At the PBE0-D3(BJ)//ωB97X-D3(BJ) level, the gas-phase ion-pair formation e⁻ + MoO2Cl(OiPr) → MoO2Cl⁻ + OiPr⁺ (rearranged) + e⁻ (remark: not checked against measurements; a ground state's spin is unsure) shows a reaction threshold energy from thermochemistry at 0 K of 7.39 eV.
According to B2GP-PLYP-D3(BJ)//ωB97X-D3(BJ), the gas-phase dissociative ionization e⁻ + HOCO → CO⁺ + OH + 2 e⁻ (parent molecule: hydroxyformyl radical) (remark: not checked against measurements) has a reaction threshold energy from thermochemistry at 0 K of 15.09 eV.
According to B2GP-PLYP-D3(BJ)//ωB97X-D3(BJ), the gas-phase dissociative electron attachment e⁻ + FeCpEt(CO) → FeCpEt⁻ + CO (remark: not checked against measurements; a ground state's spin is unsure; spin-contaminated; an electronic state is unsure) has a reaction threshold energy from thermochemistry at 0 K of 1.64 eV.
At the ωB97M-V//ωB97X-D3(BJ) level, the gas-phase dissociative ionization e⁻ + Mo(allyl)2 → Mo(allyl) + allyl⁺ + 2 e⁻ (remark: not checked against measurements; a ground state's spin is unsure) shows a reaction threshold energy from thermochemistry at 0 K of 11.17 eV.
According to B2GP-PLYP-D3(BJ)//ωB97X-D3(BJ), the gas-phase reaction e + Co(SiH$_{3}$)(CO)$_{4}$ → SiH$_{3}$⁺ + Co(CO)$_{4}$ + 2e (remark: not checked against measurements; the double hybrid and the other functionals disagree; spin-contaminated) has a reaction threshold energy from thermochemistry at 0 K of 12.44 eV.
At the PBE0-D3(BJ)//ωB97X-D3(BJ) level, the gas-phase dissociative ionization e⁻ + Zn(CH2tBu)Cl → ZnCl + CH2tBu⁺ (rearranged) + 2 e⁻ (remark: not checked against measurements) shows a reaction threshold energy from thermochemistry at 0 K of 9.39 eV.
According to ωB97M-V//ωB97X-D3(BJ), the gas-phase dissociative electron attachment e⁻ + HCOOMe → O2CH + CH3⁻ (parent molecule: methyl formate) (remark: not checked against measurements) has a reaction threshold energy from thermochemistry at 0 K of 3.81 eV.
At the B2GP-PLYP-D3(BJ)//ωB97X-D3(BJ) level, the gas-phase dissociative ionization e⁻ + MoMeF3 → MoF3⁺ + CH3 + 2 e⁻ (remark: not checked against measurements) shows a reaction threshold energy from thermochemistry at 0 K of 11.76 eV.
According to ωB97M-V//ωB97X-D3(BJ), the gas-phase reaction e + Co(C$_{2}$H$_{4}$)$_{2}$ → C$_{2}$H$_{4}$⁺ + Co(C$_{2}$H$_{4}$) + 2e (remark: not checked against measurements; unsure, as CCSD(T) disagrees; spin-contaminated; a ground state's spin is unsure) has a reaction threshold energy from thermochemistry at 0 K of 11.89 eV.
According to PBE0-D3(BJ)//ωB97X-D3(BJ), the gas-phase dissociative electron attachment e⁻ + GaMe(nPr) → GaMe + nPr⁻ (remark: not checked against measurements) has a reaction threshold energy from thermochemistry at 0 K of 1.43 eV.
At the B2GP-PLYP-D3(BJ)//ωB97X-D3(BJ) level, the gas-phase dissociative ionization e⁻ + PH(NMe2) → P(NMe2)⁺ + H + 2 e⁻ (remark: not checked against measurements) shows a reaction threshold energy from thermochemistry at 0 K of 9.87 eV.
At the ωB97M-V//ωB97X-D3(BJ) level, the gas-phase dissociative electron attachment e⁻ + InPhCl2 → InPhCl⁻ + Cl (remark: not checked against measurements) shows a reaction threshold energy from thermochemistry at 0 K of 1.56 eV.
According to ωB97M-V//ωB97X-D3(BJ), the gas-phase dissociative ionization e⁻ + TeCl(NHMe) → TeCl + NHMe⁺ (rearranged) + 2 e⁻ (remark: not checked against measurements) has a reaction threshold energy from thermochemistry at 0 K of 8.08 eV.
At the ωB97M-V//ωB97X-D3(BJ) level, the gas-phase dissociative electron attachment e⁻ + Mo(iPr)Cl5 → Mo(iPr)Cl4 + Cl⁻ (remark: not checked against measurements) shows a reaction threshold energy from thermochemistry at 0 K of -2.22 eV.
According to CCSD(T)//ωB97X-D3(BJ), the gas-phase electron-impact dissociative ionization e + Mn(CO)$_{2}$ → Mn(CO)⁺ + CO + 2e (remark: not checked against measurements; a large triples correction; spin-contaminated) has a reaction threshold energy from thermochemistry at 0 K of 7.12 eV.
According to PBE0-D3(BJ)//ωB97X-D3(BJ), the gas-phase dissociative ionization e⁻ + AlMe(Me-amd) → Al(Me-amd) + CH3⁺ + 2 e⁻ (Me-amd: N,N'-dimethylacetamidinato) (remark: not checked against measurements) has a reaction threshold energy from thermochemistry at 0 K of 12.12 eV.
According to ωB97M-V//ωB97X-D3(BJ), the gas-phase dissociative electron attachment e⁻ + nPrSH → CH2CH2SH⁻ (as loosely held pieces) + CH3 (parent molecule: 1-propanethiol) (remark: not checked against measurements) has a reaction threshold energy from thermochemistry at 0 K of 1.72 eV.
According to ωB97M-V//ωB97X-D3(BJ), the gas-phase ion-pair formation e⁻ + TiH(NHMe)3 → Ti(NHMe)3⁺ + H⁻ + e⁻ (remark: not checked against measurements) has a reaction threshold energy from thermochemistry at 0 K of 7.85 eV.
At the CCSD(T)//ωB97X-D3(BJ) level, the process e⁻ + SnH$_{2}$(AsH$_{3}$) → SnH$_{2}$⁻ + AsH$_{3}$ (DEA, gas phase) (remark: not checked against measurements) shows a reaction threshold energy from thermochemistry at 0 K of -0.70 eV.
At the CCSD(T)//ωB97X-D3(BJ) level, the gas-phase dissociative electron attachment e⁻ + LaH(vinyl)2 → La(vinyl)2⁻ + H (remark: not checked against measurements; spin-contaminated) shows a reaction threshold energy from thermochemistry at 0 K of 2.18 eV.
At the r2SCAN-D4//ωB97X-D3(BJ) level, the electron-induced heterolytic cleavage CF$_{3}$OCF=CF$_{2}$ → CF$_{3}$OCCF$_{2}$⁺ + F⁻ in the gas phase (parent molecule: perfluoro(methyl vinyl ether)) (remark: not checked against measurements) shows a reaction threshold energy from thermochemistry at 0 K of 10.71 eV.
According to PBE0-D3(BJ)//ωB97X-D3(BJ), the gas-phase dissociative electron attachment e⁻ + Zr(MeCp)2Me(OMe) → Zr(MeCp)2(OMe) + CH3⁻ (remark: not checked against measurements) has a reaction threshold energy from thermochemistry at 0 K of 2.48 eV.
According to B2GP-PLYP-D3(BJ)//ωB97X-D3(BJ), the gas-phase dissociative ionization e⁻ + GeMe3Cl → GeMe3⁺ + Cl + 2 e⁻ (remark: not checked against measurements) has a reaction threshold energy from thermochemistry at 0 K of 10.73 eV.
At the PBE0-D3(BJ)//ωB97X-D3(BJ) level, the gas-phase dissociative electron attachment e⁻ + CH3CHF2 → CH3CF2⁻ + H (parent molecule: 1,1-difluoroethane) (remark: not checked against measurements) shows a reaction threshold energy from thermochemistry at 0 K of 3.60 eV.